Calculated properties

Compound & Symmetry & System & Method & Result & measured \\
\hline
Ba2SrPbPt2O6 & Cm & +1.6% biaxial strain in the (010) plane & HSE06 hybrid DFT & lowest zone-center optical phonon frequency (negative if imaginary) 25.12 cm-1 & - \\
TaAl3 & P63/mmc & - & vdW-DF3-opt2 & ΔH$_f$ -0.13 eV per atom & TaAl3 (I4/mmm): formation enthalpy = -95.3 kJ/mol (298 K, Knudsen effusion mass spectrometry) \\
sodium silver gold fluoride Na$_3$Ag$_2$AuF$_6$ & No. 12 & -0.8% equibiaxial strain in (001) & DFT (PBEsol) & strain energy 0.295 meV atom⁻¹; avg. in-plane stress (+ = tension) -0.398 GPa & - \\
SnCGeSi5 & Pmm2 & - & r²SCAN+D3(BJ) & computed electronic band gap 0.00 eV & - \\